Crystal & Space group & Case & Method & Result \\
\hline
Cu3SiO4 & I-42m & (114) surface, ending in O over 2 Cu and, on the other side, ending in 2 O over CuSiO & r²SCAN & mean specific surface energy 0.73 J m-2; mean direction-averaged surface stress (tensile positive) 0.3 N/m \\
(10-10) ErNi4B surface & No. 191 & top layer Er2Ni2, then NiB and, on the other side, top layer NiB, then 4 Ni & r²SCAN & mean specific surface energy 2.23 J m-2; mean direction-averaged surface stress (tensile positive) 1.5 N/m \\
SrAl2O4 & C2 & (100) surface, ending in Al2O2 over O and, on the other side, ending in Sr over 2 O & r²SCAN & mean specific surface energy 1.41 J m-2; occupied surface-state energy relative to the VBM 0.90 eV; energy separation of unfilled surface states below the conduction-band bottom 0.26 eV; mean direction-averaged surface stress (tensile positive) 0.1 N/m \\
SrGa2O4 & Ama2 & (100) surface, ending in GaO over O and, on the other side, ending in SrO over GaO & r²SCAN & mean specific surface energy 1.01 J m-2; occupied surface-state energy relative to the VBM 1.09 eV; mean direction-averaged surface stress (tensile positive) -0.1 N/m \\
(10-10) La6MnSn2S14 surface & No. 143 & top layer S, then S, La, SnS, S, La and S & r²SCAN & mean specific surface energy 0.60 J m-2; occupied surface-state energy relative to the VBM 0.21 eV; mean direction-averaged surface stress (tensile positive) 1.3 N/m \\
(100) TaRuRhZn surface & No. 216 & top layer TaZn, then RuRh and, on the other side, top layer RuRh, then TaZn & r²SCAN & mean specific surface energy 3.14 J m-2; mean direction-averaged surface stress (tensile positive) 3.4 N/m \\
(011) TmNiC2 surface & No. 38 & top layer Tm, then C and, on the other side, top layer Ni, then C & r²SCAN & mean specific surface energy 2.23 J m-2; mean direction-averaged surface stress (tensile positive) 1.1 N/m \\
UCo4B & P6/mmm & (10-10) surface, ending in CoB over 4 Co and, on the other side, ending in U2Co2 over CoB & r²SCAN & mean specific surface energy 2.25 J m-2; mean direction-averaged surface stress (tensile positive) 1.6 N/m \\
(001) Sc9Te2 surface & No. 36 & top layer Sc, then ScTe2, 2 Sc, Sc, Sc, 2 Sc and Sc & r²SCAN & mean specific surface energy 0.91 J m-2; mean direction-averaged surface stress (tensile positive) 0.3 N/m \\
(001) Ti6In2O surface & No. 12 & top layer O, then TiIn and, on the other side, top layer TiIn, then 2 Ti & r²SCAN & mean specific surface energy 1.59 J m-2; mean direction-averaged surface stress (tensile positive) 0.7 N/m \\
(11-1) Ag4MnGe2S7 surface & No. 9 & top layer S, then Ag & r²SCAN & mean specific surface energy 0.30 J m-2; mean direction-averaged surface stress (tensile positive) -0.1 N/m \\
(10-11) CaZn5 surface & No. 191 & top layer Zn, then Zn and Zn and, on the other side, top layer CaZn2, then Zn & r²SCAN & mean specific surface energy 1.16 J m-2; mean direction-averaged surface stress (tensile positive) 1.2 N/m \\
(100) B2 YbZn surface & No. 221 & top layer Yb, then Zn and, on the other side, top layer Zn, then Yb & r²SCAN & mean specific surface energy 1.18 J m-2; mean direction-averaged surface stress (tensile positive) 0.6 N/m \\
(100) A15 V3Al surface & - & top layer V2Al, then V and, on the other side, top layer V, then V2Al & r²SCAN & mean specific surface energy 2.30 J m-2; mean direction-averaged surface stress (tensile positive) 1.7 N/m \\
epsilon-Fe2N & P-31m & (11-21) surface, ending in N over 3 Fe and, on the other side, ending in 3 Fe over 2 N & r²SCAN & mean specific surface energy 1.16 J m-2; mean direction-averaged surface stress (tensile positive) 2.1 N/m \\
SrAl2S4 & Fddd & (010) surface, ending in half a plane of Sr over S & r²SCAN & mean specific surface energy 0.77 J m-2; occupied surface-state energy relative to the VBM 1.22 eV; mean direction-averaged surface stress (tensile positive) 0.0 N/m \\